[PBE+D3(BJ)] magnesium phosphide [#206] (remark: doubtful: it includes the strain energy of another functional's geometry): formation energy = -0.66 eV/atom; vs measured: formation enthalpy = -464.42 kJ/mol (298 K)
[WC] V₄Ni₄GeSi₃ [#6] (remark: doubtful: it includes the strain energy of another functional's geometry): formation energy = -0.56 eV/atom